First-principles data

[r2SCAN] LaY (P3m1), applied [1-100]–[11-20] shear of +2.25%: average nearest-neighbor distance = 3.601 Å, minimum first-shell coordination distance d_min of Y = 3.557 Å, longest Y–neighbour distance in the first coordination sphere = 3.734 Å
[PBEsol] CoZnOS (P3m1), (0001) biaxial strain, ε_∥ = +2.4%, ε_⊥ = 0: average nearest-neighbor distance = 2.068 Å, minimum first-shell coordination distance d_min of S = 2.257 Å, longest S–neighbour distance in the first coordination sphere = 2.267 Å
[PBEsol] TiSiO4 (titanium orthosilicate) (Cmmm), same cell size and shape as GeSiO4: average nearest-neighbor distance = 1.788 Å, ⟨d⟩ from the Ti site to its 6 NNs = 1.906 Å
[PBEsol] TaNbAsP (Imm2), (100) biaxial strain, ε_∥ = -2.4%, ε_⊥ = 0: average nearest-neighbor distance = 2.502 Å, minimum first-shell coordination distance d_min of Nb = 2.478 Å, longest Nb–neighbour distance in the first coordination sphere = 2.545 Å
[PBE] Sn3CO8 (P3m1), same cell size and shape as Sn3SiO8: average nearest-neighbor distance = 1.728 Å, ⟨d⟩ from the C site to its 4 NNs = 1.434 Å
[PBEsol] TaN (P-6m2), on the lattice of WN: average nearest-neighbor distance = 2.185 Å, ⟨d⟩ from the Ta site to its 6 NNs = 2.185 Å
[PBE] InAlPSb (Pmm2), same cell size and shape as GaAlPSb: average nearest-neighbor distance = 2.460 Å, ⟨d⟩ from the In site to its 4 NNs = 2.616 Å
[LDA] HfTiO4 (hafnium titanate) (I-4m2), (110) biaxial strain, ε_∥ = +1.5%, ε_⊥ = 0: average nearest-neighbor distance = 1.982 Å, minimum first-shell coordination distance d_min of Ti = 1.969 Å, longest Ti–neighbour distance in the first coordination sphere = 1.980 Å